First-principles data

compound; system; method; remark; result
BPSG (Si28B6P4O75 model, Si:B:P = 14:3:2); reaction B-O + HF → B-F + H-O of one molecule with one B-O bond, attack on B in one BO3 unit, breaking a representative 1.36 Å bond to the O that bridges 1 B and 1 Si at 124°; PBE0-D3(BJ) on r²SCAN+rVV10 geometries; the glass is a bond-switching model; "calculated supercell bandgap at the Γ point prior to insertion of the molecule 7.73 eV; calculated Γ-point band gap of the supercell in the pre-reaction complex 7.72 eV"
amorphous SiO2 network; reaction Si-O + HBr → Si-Br + H-O of one molecule with one Si-O bond, representative scissile bond of 1.6 Å, attacked Si center 4-fold coordinated by O, departing O 2-fold by Si with a bond angle of 165°; PBE0-D3(BJ) on r²SCAN+rVV10 geometries; "a learned potential made the glass; the attacked bond doesn't fully break"; "calculated Eg(Γ) at the transition state 5.67 eV; calculated cell bandgap at the Γ point after the reaction 6.27 eV"
amorphous SiOₓ with x = 1.75 (modelled as Si40O70); reaction Si-O + H2O → Si-OH + H-O of one molecule with one Si-O bond, at one 1.63 Å bond picked as typical, with the attacked Si bonded to 4 O, and the leaving O to 2 Si at an angle of 139° to the bond; PBE0-D3(BJ) on r²SCAN+rVV10 geometries; the glass is a bond-switching model; "calculated supercell bandgap at the Γ point prior to insertion of the molecule 6.37 eV; calculated Γ-point band gap of the supercell in the pre-reaction complex 6.37 eV; calculated cell bandgap at the Γ point after the reaction 6.50 eV"
amorphous MgSiO3 network; reaction Si-O + H2O → Si-OH + H-O of one molecule with one Si-O bond, for one 1.55 Å Si–O bond chosen for a low-energy transition state, attacked Si bonded to 4 O, leaving O bonded to 1 Si and 1 Mg with a bond angle of 151°; PBE0-D3(BJ) on r²SCAN+rVV10 geometries; a learned potential made the glass; "calculated supercell bandgap at the Γ point prior to insertion of the molecule 6.18 eV; calculated Γ-point band gap of the supercell in the pre-reaction complex 6.15 eV"